First-principles data

We ran LAK on r2SCAN geometries on an O atom (bonded to 1 In, 1 Ga and 2 Zn at 1.87 to 2.24 Å) in a-InGaZnO₄ model prepared by cooling at 3 K/ps (defect-free quenched configuration #3) (remark: such values missed their lab check; a learned potential made the glass) and found that its C_Q (e²qQ/h) of ¹⁷O is -3.30 MHz.

We ran r2SCAN on an O atom (bonded to 1 In and 3 Zn; 3.64 Å from the defect) at interstitial H (charge -1; as a hydroxyl; nearest metals Zn at 2.3 Å, Zn at 2.4 Å, Zn at 2.5 Å, Zn at 2.7 Å and Zn at 2.9 Å) in amorphous In-Zn oxide (In:Zn = 1:3) (remark: such values missed their lab check; a learned potential made the glass; it may ionize in a larger cell; metals trap two of the electrons, and in HSE06 such forms are almost never as stable as charge +1; includes a lasting rearrangement of the glass) and found that its C_Q (e²qQ/h) of ¹⁷O is -2.42 MHz and its asymmetry ηQ of the quadrupole coupling tensor is 0.16.

We ran LAK on r2SCAN geometries on an O atom (bonded to 1 In and 3 Zn at 1.92 to 2.13 Å) in amorphous In-Ga-Zn-O (In:Ga:Zn = 2:1:1) (defect-free quenched configuration #7) (remark: such values missed their lab check; a learned potential made the glass) and found that its C_Q (e²qQ/h) of ¹⁷O is -2.43 MHz.

When an O atom (bonded to 2 In and 2 Zn; 3.02 Å from the defect) at interstitial H (charge -1; as a hydroxyl; nearest metals Zn at 2.4 Å, Zn at 2.4 Å, Ga at 3.1 Å, In at 3.4 Å and Ga at 3.4 Å) in amorphous In-Ga-Zn-O (In:Ga:Zn = 1:1:4) is calculated with LAK on r2SCAN geometries (remark: such values missed their lab check; a learned potential made the glass; metals trap two of the electrons, and in HSE06 such forms are almost never as stable as charge +1), the C_Q (e²qQ/h) of ¹⁷O is -2.86 MHz.

We ran HSE06 on r2SCAN geometries on an O atom (bonded to 2 In, 1 Ga and 1 Zn; 3.47 Å from the defect) at interstitial H (charge -1; as a hydroxyl; nearest metals In at 2.6 Å, In at 2.7 Å, In at 2.8 Å, In at 2.8 Å and Zn at 3.1 Å) in amorphous In-Ga-Zn-O (In:Ga:Zn = 4:2:3) (remark: such values missed their lab check; a learned potential made the glass; it may ionize in a larger cell; metals trap two of the electrons, and in HSE06 such forms are almost never as stable as charge +1; includes a lasting rearrangement of the glass) and found that its C_Q (e²qQ/h) of ¹⁷O is -2.31 MHz.

When an O atom (bonded to 1 Ga and 3 Zn; 3.63 Å from the defect) at an O vacancy holding one H (charge -1; as H on metal; the missing O was bonded to 4 Zn; nearest metals Zn at 1.6 Å, Zn at 1.8 Å, Zn at 1.9 Å, Zn at 2.1 Å and Zn at 2.9 Å) in amorphous Ga-Zn oxide (Ga:Zn = 1:2) is calculated with LAK on r2SCAN geometries (remark: such values missed their lab check; a learned potential made the glass; it may ionize in a larger cell; metals trap two of the electrons, and in HSE06 such forms are almost never as stable as charge +1), the C_Q (e²qQ/h) of ¹⁷O is 1.74 MHz.

We ran r2SCAN on an O atom (bonded to 4 In at 2.08 to 2.21 Å) in amorphous In₂O₃ (defect-free quenched configuration #3) (remark: such values missed their lab check; a learned potential made the glass) and found that its C_Q (e²qQ/h) of ¹⁷O is -1.64 MHz and its asymmetry ηQ of the quadrupole coupling tensor is 0.88.

We ran LAK on r2SCAN geometries on an O atom (bonded to 1 In and 3 Zn at 1.88 to 2.19 Å) in amorphous In-Ga-Zn-O (In:Ga:Zn = 5:1:6) (defect-free quenched configuration #4) (remark: such values missed their lab check; a learned potential made the glass) and found that its C_Q (e²qQ/h) of ¹⁷O is -2.65 MHz.

We ran r2SCAN on an O atom (bonded to 3 Ga; 2.77 Å from the defect) at an O vacancy (charge 0; the missing O was bonded to 3 Ga; nearest metals Ga at 1.4 Å, Ga at 1.5 Å, Ga at 2.3 Å, Ga at 2.7 Å and Ga at 3.4 Å) in amorphous In-Ga mixed oxide with a molar In-to-Ga ratio of 1:5 (remark: such values missed their lab check; a learned potential made the glass; includes a lasting rearrangement of the glass) and found that its C_Q (e²qQ/h) of ¹⁷O is 6.35 MHz and its asymmetry ηQ of the quadrupole coupling tensor is 0.35.

We ran LAK on r2SCAN geometries on an O atom (bonded to 3 In; 2.89 Å from the defect) at interstitial H (charge -1; as a hydroxyl; nearest metals Ga at 2.5 Å, In at 2.6 Å, Ga at 2.8 Å, In at 3.2 Å and In at 3.3 Å) in amorphous In-Ga oxide (In:Ga = 1:1) (remark: such values missed their lab check; a learned potential made the glass; metals trap two of the electrons, and in HSE06 such forms are almost never as stable as charge +1) and found that its C_Q (e²qQ/h) of ¹⁷O is 4.31 MHz.

When an O atom (bonded to 2 Ga and 1 Zn; 3.30 Å from the defect) at an O vacancy (charge 0; the missing O was bonded to 3 Ga; nearest metals Ga at 1.5 Å, Ga at 1.7 Å, Ga at 2.6 Å, Ga at 3.4 Å and Zn at 3.4 Å) in amorphous In-Ga-Zn oxide (In:Ga:Zn = 1:2:1) is calculated with LAK on r2SCAN geometries (remark: such values missed their lab check; a learned potential made the glass), the C_Q (e²qQ/h) of ¹⁷O is 3.13 MHz.

When an O atom (bonded to 3 Ga; 2.83 Å from the defect) at interstitial H (charge +1; as a hydroxyl; nearest metals Ga at 2.4 Å, Ga at 2.5 Å, Ga at 2.5 Å, Ga at 2.7 Å and Ga at 2.8 Å) in amorphous Ga2O3 is calculated with HSE06 on r2SCAN geometries (remark: such values missed their lab check; a learned potential made the glass), the C_Q (e²qQ/h) of ¹⁷O is 5.96 MHz.

When an O atom (bonded to 2 In, 1 Ga and 1 Zn; 3.60 Å from the defect) at an O vacancy (charge 0; the missing O was bonded to 1 In, 1 Ga and 2 Zn; nearest metals Ga at 1.8 Å, Zn at 1.9 Å, Zn at 2.4 Å, In at 2.5 Å and In at 3.4 Å) in amorphous In-Ga-Zn-O (In:Ga:Zn = 3:1:2) is calculated with HSE06 on r2SCAN geometries (remark: such values missed their lab check; a learned potential made the glass), the C_Q (e²qQ/h) of ¹⁷O is 1.02 MHz.

We ran r2SCAN on an O atom (bonded to 3 Ga; 3.85 Å from the defect) at interstitial H (charge -1; as a hydroxyl; nearest metals Ga at 2.3 Å, In at 2.5 Å, In at 2.7 Å, In at 2.9 Å and Zn at 3.2 Å) in amorphous In-Ga-Zn-O (In:Ga:Zn = 2:2:1) (remark: such values missed their lab check; a learned potential made the glass; metals trap two of the electrons, and in HSE06 such forms are almost never as stable as charge +1) and found that its C_Q (e²qQ/h) of ¹⁷O is 5.78 MHz and its asymmetry ηQ of the quadrupole coupling tensor is 0.32.

We ran r2SCAN on an O atom (bonded to 2 In and 2 Zn; 2.92 Å from the defect) at an O vacancy (charge +2; the missing O was bonded to 3 In and 1 Zn; nearest metals Zn at 2.1 Å, In at 2.4 Å, In at 2.6 Å, In at 2.7 Å and Zn at 2.8 Å) in amorphous In-Zn mixed oxide with a molar In-to-Zn ratio of 1:1 (remark: such values missed their lab check; a learned potential made the glass) and found that its C_Q (e²qQ/h) of ¹⁷O is -1.67 MHz and its asymmetry ηQ of the quadrupole coupling tensor is 0.85.

We ran r2SCAN on an O atom (bonded to 2 Ga and 2 Zn; 2.79 Å from the defect) at interstitial H (charge -1; as H on metal; nearest metals Zn at 1.6 Å, Ga at 2.4 Å, Zn at 2.8 Å, Zn at 2.9 Å and Zn at 3.0 Å) in amorphous In-Ga-Zn-O (In:Ga:Zn = 1:3:6) (remark: such values missed their lab check; a learned potential made the glass; usually not the lowest form at this charge) and found that its C_Q (e²qQ/h) of ¹⁷O is -2.65 MHz and its asymmetry ηQ of the quadrupole coupling tensor is 0.42.